We ran HSE06 on r2SCAN geometries on an O atom (bonded to 1 In, 1 Ga and 1 Zn; 2.77 Å from the defect) at interstitial H (charge -1; as H on metal; nearest metals In at 1.8 Å, Zn at 2.1 Å, In at 2.8 Å, Ga at 3.1 Å and Zn at 3.3 Å) in a-InGaZnO4 (cooling rate 270 K/ps) (remark: such values missed their lab check; a learned potential made the glass; usually not the lowest form at this charge; includes a lasting rearrangement of the glass) and found that its NQCC C_Q for ¹⁷O is -3.39 MHz.